Simulation summary

Within DFT (r2SCAN), tetragonal ordered Mg0.25Cd0.25Zn0.5S (I-42m) (remark: signs depend on the cell's orientation) is found to have a second-order nonlinear coefficient d14 of 7.84 pm/V.
Within DFT (r2SCAN), tetragonal ZnGa2S4 (P-42m) (T = 600 K) is found to have a median phonon MFP for thermal transport of 60 nm, a median heat-carrier speed of 2.9 km/s and a median lifetime of heat-carrying phonons of 18 ps.
Within r²SCAN+rVV10, monoclinic Ca6Se5 (C2/m) is found to have a vibrational Helmholtz free energy at 50 K of 28 meV per atom, a vibrational Helmholtz free energy at 100 K of 24 meV per atom, a vibrational Helmholtz free energy at 200 K of 4 meV per atom, a vibrational Helmholtz free energy at 298 K of -27 meV per atom, a vibrational Helmholtz free energy at 600 K of -166 meV per atom and a vibrational Helmholtz free energy at 1000 K of -410 meV per atom.
Within r²SCAN+SOC, MgIn2GeN4 (I-42m) (remark: The undoped crystal's own electrons and holes change the coefficient by 10 μV/K or more up to 10¹⁸ per cm³ at 900 K, and the second set's often at heavier doping and lower temperature too. Those values hang on the gap, and on giving electrons and holes the same relaxation time. r2SCAN usually makes a gap too narrow. HSE06 gives these bands a gap of 1.94 eV) is found to have a ni at 900 K of 2.6e+16 cm^-3.